DFT results

Within transition-state theory on r²SCAN+rVV10, a single Ni adatom at a triangular-microfacet step edge (B step) on the (111) face of Al (remark: this method missed its lab check on barriers; the adatom is metastable, as it's lower once it enters or rearranges the surface) is found to have an edge-diffusion jump rate per path along the base of the step at 25 °C of 1400 s⁻¹, an edge-diffusion jump rate per path along the base of the step at 100 °C of 110000 s⁻¹, an edge-diffusion jump rate per path along the base of the step at 250 °C of 1.6e+07 s⁻¹ and an edge-diffusion jump rate per path along the base of the step at 400 °C of 2.6e+08 s⁻¹.
an Zn monomer at an A step, the kind with square microfacets, on Zn(0001) was studied in transition-state theory on RPBE with r²SCAN+rVV10's prefactor (remark: the same calculation in r2SCAN+rVV10 missed its lab check on barriers; only a scale, as the barrier is under 3 kT), where its edge-diffusion jump rate per path along the base of the step at 400 °C equals 2.6e+11 s⁻¹.
a single Cr adatom at an A step (with a square microfacet) of Ir(111) was studied in transition-state theory on r²SCAN+rVV10 (remark: this method missed its lab check on barriers), where its edge-diffusion jump rate per path along the base of the step at 25 °C equals 590 s⁻¹, its edge-diffusion jump rate per path along the base of the step at 100 °C equals 61000 s⁻¹, its edge-diffusion jump rate per path along the base of the step at 250 °C equals 1.2e+07 s⁻¹ and its edge-diffusion jump rate per path along the base of the step at 400 °C equals 2.3e+08 s⁻¹.
Within transition-state theory on PBEsol, Nb/Rh(100), single adatom at a close-packed step (remark: the same calculation in r2SCAN+rVV10 missed its lab check on barriers) is found to have an edge-diffusion jump rate per path along the base of the step at 25 °C of 0.032 s⁻¹, an edge-diffusion jump rate per path along the base of the step at 100 °C of 23 s⁻¹, an edge-diffusion jump rate per path along the base of the step at 250 °C of 41000 s⁻¹ and an edge-diffusion jump rate per path along the base of the step at 400 °C of 2.6e+06 s⁻¹.
Within transition-state theory on PBEsol with r²SCAN+rVV10's prefactor, a single aluminum adatom at an A-type step, with its square microfacet, on Re(0001) (remark: the same calculation in r2SCAN+rVV10 missed its lab check on barriers) is found to have an edge-diffusion jump rate per path along the base of the step at 25 °C of 430 s⁻¹, an edge-diffusion jump rate per path along the base of the step at 100 °C of 48000 s⁻¹, an edge-diffusion jump rate per path along the base of the step at 250 °C of 1e+07 s⁻¹ and an edge-diffusion jump rate per path along the base of the step at 400 °C of 2e+08 s⁻¹.
Within transition-state theory on RPBE with r²SCAN+rVV10's prefactor, a single Fe adatom at a close-packed step of Pt(100) (remark: the same calculation in r2SCAN+rVV10 missed its lab check on barriers) is found to have an edge-diffusion jump rate per path along the base of the step at 25 °C of 1.3 s⁻¹, an edge-diffusion jump rate per path along the base of the step at 100 °C of 450 s⁻¹, an edge-diffusion jump rate per path along the base of the step at 250 °C of 360000 s⁻¹ and an edge-diffusion jump rate per path along the base of the step at 400 °C of 1.4e+07 s⁻¹.
Within transition-state theory on r²SCAN+rVV10 with PBEsol's prefactor, a single copper adatom at an A-type step, with its square microfacet, on Pd(111) (remark: this method missed its lab check on barriers; the slab's magnetism may be an artefact) is found to have an edge-diffusion jump rate per path along the base of the step at 25 °C of 69000 s⁻¹, an edge-diffusion jump rate per path along the base of the step at 100 °C of 2.6e+06 s⁻¹, an edge-diffusion jump rate per path along the base of the step at 250 °C of 1.6e+08 s⁻¹ and an edge-diffusion jump rate per path along the base of the step at 400 °C of 1.6e+09 s⁻¹.